DFT results

Crystal	Symmetry	System	Functional	Result
Ba₂O₇V₂	C2/m	-	vdW-DF-C09	formation energy from the elements -3.1 eV per atom
ZrWV2	Fm-3m	-	DFT (r2SCAN)	DOS near EF (about ±0.2 eV) 1.564 states/eV per atom; mean Fermi speed 3.859 10⁵ m/s; Drude plasma energy ħω_p averaged over directions 6.785 eV; bulk resistivity × MFP, directional mean 4.796 10⁻¹⁶ Ω m²
Ag₂GeS₃SeZn	Cm	-	PET-OMat-S+D3(BJ) (machine-learned potential)	V/N 22 Å3/atom
As₂GaIn₂Sb	P3m1	+0.8% uniaxial strain along [0001]	r2SCAN+SOC	V/N 29 Å3/atom
V2RhSi2	P4/mbm	-	r2SCAN+D3(BJ)-ATM	V/N 13 Å3/atom
SSbScSeTe	Cm	-	HSE06+D3(BJ)	V/N 25 Å3/atom
diamond-cubic Ge	Fd-3m	at 1 GPa	hybrid DFT (HSE06)	calculated bandgap energy 0.8 eV
Ru₂SiTa	P4/mmm	on the lattice of WRu2Si	hybrid DFT (HSE06)	calculated bandgap energy 0.0 eV